{"compound": "Cs2MgCl4", "space_group": "#139", "method": "HSE06 hybrid DFT", "cell parameter a [Å]": 5.125, "lattice parameter c [Å]": 17.00, "crystallographic density Dx [g/cm^3]": 3.212, "mean distance to the closest neighbouring atom [Å]": 2.812, "shortest nearest-neighbor distance [Å]": 2.490}
{"compound": "BaCuSO", "space_group": "#47", "method": "r2SCAN meta-GGA", "compression modulus [GPa]": 72}
{"compound": "YSc4", "space_group": "#139", "method": "GGA-PBEsol", "electronic DOS in a window of about ±0.4 eV centered on the Fermi energy [states/eV per atom]": 1.760}
{"compound": "Cu3In(1 0 0) surface", "space_group": "#139", "system": "t_film = 7.6 Å", "method": "r2SCAN meta-GGA", "WF [eV]": 4.36}
{"compound": "DyTiGe", "system": "(001) film, about 8 Å thick, with Lu for the outermost Dy", "method": "PBEsol+SOC", "electronic DOS in a window of about ±0.2 eV centered on the Fermi energy [states/eV per atom]": 0.767}
{"compound": "RhCo2Ni3Al6", "space_group": "#38", "system": "palladium-on-cobalt substitution (site 2 of 2), site fraction 1/4", "method": "r2SCAN+rVV10", "electronic DOS in a window of about ±0.4 eV centered on the Fermi energy [states/eV per atom]": 0.378, "spin polarisation in the vicinity of the Fermi level [%]": 0.69, "maximum atom-resolved spin moment [Bohr magnetons]": 1.110}
{"compound": "VRu3(0001) surface", "space_group": "#194", "system": "t_film = 6.3 Å", "method": "HSE06 hybrid DFT", "remark": "doubtful: it includes the strain energy of another functional's geometry", "surface energy [J/m2]": 2.50}
{"compound": "TaNb3Ru4(1 1 0) surface", "space_group": "#123", "system": "t_film = 6.4 Å", "method": "GGA-PBEsol", "surface energy [J/m2]": 2.57}